Simulation summary

film of CaMgC2O6(10-14) on Te2O5(100) by r²SCAN+rVV10 -> separation work 1.01 J m⁻², shortest interatomic distance across the interface 1.97 angstrom, interface dipole (ID) -1.81 eV
film of cubic ZnS(110) on AgGaS2(101) by r²SCAN+rVV10 -> separation work 0.714 J m⁻², shortest interatomic distance across the interface 2.33 angstrom, interface dipole (ID) 0.101 eV
film of SrTiO3(100) on BaTe(100) by r²SCAN+rVV10 -> separation work 0.607 J m⁻², shortest interatomic distance across the interface 2.72 angstrom, interface dipole (ID) 0.0461 eV
film of HfSiS(001) on CaWO4(101) by r²SCAN+rVV10 (remark: this method failed a lab check: work of separation) -> separation work 0.346 J m⁻²
film of MoSe2(0001) on TlInSe2(110) by r²SCAN+rVV10 -> separation work 0.260 J m⁻², shortest interatomic distance across the interface 3.54 angstrom, interface dipole (ID) 0.162 eV
film of CaCl2(010) on Zn2SnO4(100) [spinel (110)] by r²SCAN+rVV10 -> separation work 1.04 J m⁻², shortest interatomic distance across the interface 2.21 angstrom, interface dipole (ID) 2.31 eV
film of AlP(110) on Y2O3(110) by r²SCAN+rVV10 -> separation work 2.09 J m⁻², shortest interatomic distance across the interface 1.79 angstrom, interface dipole (ID) 3.26 eV
film of V2AlC(0001) on InF3(01-12), lattice match 2 by r²SCAN+rVV10 (remark: this method failed a lab check: work of separation) -> separation work 2.33 J m⁻²
Fm-3m LaN(100) on R-3m RbLaO2(0001), fit 2 by r²SCAN+rVV10 -> separation work 0.213 J m⁻², shortest interatomic distance across the interface 3.41 angstrom, interface dipole (ID) 0.712 eV
P63/mmc Zr3Al3C5(0001) on F-43m BAs(110), fit 3 by r²SCAN+rVV10 (remark: this method failed a lab check: work of separation) -> separation work 2.09 J m⁻²
film of MgO(100) on BaBiO3(111) by r²SCAN+rVV10 -> separation work 0.883 J m⁻², shortest interatomic distance across the interface 1.99 angstrom, interface dipole (ID) -0.0971 eV
P63mc ZnS(10-10) [4H polytype] on Pmn21 Cu2CdGeS4(010) by r²SCAN+rVV10 -> separation work 0.554 J m⁻², shortest interatomic distance across the interface 2.30 angstrom, interface dipole (ID) 0.259 eV
P63/mmc BN(0001) on I-42d CuAlS2(101) by r²SCAN+rVV10 -> separation work 0.261 J m⁻², shortest interatomic distance across the interface 3.13 angstrom, interface dipole (ID) -0.253 eV
film of TiO2(101) (P4_2/mnm) on InPO4(010) by r²SCAN+rVV10 -> separation work 0.973 J m⁻², shortest interatomic distance across the interface 1.65 angstrom, interface dipole (ID) -1.29 eV
Fm-3m NaCl(110) on Cmcm BaPdS2(110) by r²SCAN+rVV10 -> separation work 0.325 J m⁻², shortest interatomic distance across the interface 2.93 angstrom, interface dipole (ID) 0.229 eV
film of WSe2(0001) on SrAl4O7(110) by r²SCAN+rVV10 -> separation work 0.387 J m⁻², shortest interatomic distance across the interface 2.71 angstrom, interface dipole (ID) -0.258 eV
P63mc GaN(0001)A on Pmn21 AgCd2GaS4(110), fit 2 by r²SCAN+rVV10 -> separation work 1.67 J m⁻², shortest interatomic distance across the interface 2.22 angstrom, interface dipole (ID) -1.02 eV
film of BeSiN2(010) on rhombohedral Ga2O3(10-11) by r²SCAN+rVV10 -> separation work 2.38 J m⁻², shortest interatomic distance across the interface 1.60 angstrom, interface dipole (ID) 0.177 eV
film of MgTiO3(01-12) on hexagonal GaN(11-20) by r²SCAN+rVV10 -> separation work 2.51 J m⁻², shortest interatomic distance across the interface 1.90 angstrom, interface dipole (ID) -0.789 eV
film of ZnF2(110) on LaSF(001) by r²SCAN+rVV10 -> separation work 0.838 J m⁻², shortest interatomic distance across the interface 2.19 angstrom, interface dipole (ID) 0.565 eV
film of CaTiO3(010) on ZnO(11-20) by r²SCAN+rVV10 -> separation work 2.29 J m⁻², shortest interatomic distance across the interface 1.94 angstrom, interface dipole (ID) 0.0879 eV
film of NiB(111) on CdF2(110) by r²SCAN+rVV10 (remark: this method failed a lab check: work of separation) -> separation work 1.04 J m⁻²
film of cubic CdS(110) on Mg3NF3(100), lattice match 2 by r²SCAN+rVV10 -> separation work 0.573 J m⁻², shortest interatomic distance across the interface 2.38 angstrom, interface dipole (ID) 1.23 eV
Pbam Y4C5(100) on Fm-3m SrO(100) by r²SCAN+rVV10 (remark: this method failed a lab check: work of separation) -> separation work 0.885 J m⁻²
film of MgB2(10-11) on SrS(100) by r²SCAN+rVV10 (remark: this method failed a lab check: work of separation) -> separation work 0.724 J m⁻²
film of Li2O(111) on K3P(10-10), lattice match 2 by r²SCAN+rVV10 -> separation work 0.270 J m⁻², shortest interatomic distance across the interface 2.25 angstrom, interface dipole (ID) 0.0218 eV
film of cubic ZnS(110) on SiS2(110), lattice match 2 by r²SCAN+rVV10 -> separation work 0.163 J m⁻², shortest interatomic distance across the interface 3.44 angstrom, interface dipole (ID) 0.153 eV
Im-3m V(110) on Fm-3m Fe3Al(110) by r²SCAN+rVV10 -> separation work 5.68 J m⁻², shortest interatomic distance across the interface 2.45 angstrom, interfacial contact potential 0.360 eV
film of Zr3Te(100) on MgO(100) by r²SCAN+rVV10 (remark: this method failed a lab check: work of separation) -> separation work 0.944 J m⁻²
film of Yb3Si5(10-10) on KBr(100) by r²SCAN+rVV10 (remark: this method failed a lab check: work of separation) -> separation work 0.450 J m⁻²
Fm-3m NaCl(100) on Cmc21 Bi2SiO5(110), fit 3 by r²SCAN+rVV10 -> separation work 0.343 J m⁻², shortest interatomic distance across the interface 2.22 angstrom, interface dipole (ID) 0.630 eV
film of Al(100) on CuGaO2(01-12) by r²SCAN+rVV10 (remark: this method failed a lab check: work of separation) -> separation work 1.30 J m⁻²